Calculated properties

Ti3PtN [Cmcm] by r2SCAN -> interband ε2 (3 eV) 13, interband ε2 (5 eV) 10
CaPdAu11 [C2/m] by r2SCAN -> quadrupole coupling size (Pd) 73.8 MHz, highest NQR line (Pd) 19.6 MHz